Calculated properties

| compound | symmetry | case | method | remark | result |
|---|---|---|---|---|---|
| Ir2TlSi2 | P-3m1 | - | GGA-PBEsol | without LO-TO splitting | highest optical phonon frequency at Γ 401 cm^-1 |
| Ge5SiN8 | I-4 | -4.5% (100) biaxial strain | GGA-PBEsol | - | strain energy per atom 32.93 meV/atom; average in-plane stress (tensile positive) -9.797 GPa |
| Sr4RuIrO8 | C2/m | -3% biaxial strain in the (010) plane | GGA-PBEsol | - | V/N 13.1 Å³ per atom |
| W2MoReSe8 | Pm | +1.2% [100] uniaxial strain | PBE+D3(BJ) | - | largest Mo–ligand distance in the first coordination shell 2.839 Å; mean lateral strain ε_lat -0.320 % |
| Nb3Mo3C4 | P4mm | under biaxial strain of +1.6% in the (001) plane, other dimensions fixed | r²SCAN | - | average nearest-neighbor distance 2.103 Å; shortest bond length from Nb to its first coordination sphere 2.115 Å; largest Nb–ligand distance in the first coordination shell 2.251 Å |
| Ge7Si | Amm2 | shear strain of +4.5% between the [001] and [100] directions | r²SCAN | - | lowest zone-center optical phonon frequency (negative if imaginary) 64.02 cm^-1 |
| AuBi3 | Fm-3m | - | GGA-PBE | - | V/N 28.6 Å³ per atom |
| RbBF4 | P4/mbm | - | GGA-PBE | doubtful | directionally averaged hole effective mass (harmonic mean) 2.978 m₀ |
| PtP2SnSe6 | C2 | +1% [001] uniaxial strain | GW (G0W0@PBE) | - | calculated minimum direct energy gap 1.340 eV |
| Ag9InSnBi | P3m1 | -1% (0001) biaxial strain | PET-MAD-S 1.6 (machine-learned potential) | - | V/N 19.3 Å³ per atom |
| NiCu2Be | P4/mmm | cell parameters taken from NiCu2Zn | r²SCAN | - | magnetic moment 0.00 μB/atom |
| SnSi4Ge5 | Cm | - | GGA-PBEsol | doubtful: the gap is so narrow that the bands may be inverted | directionally averaged hole effective mass (harmonic mean) 0.120 m₀ |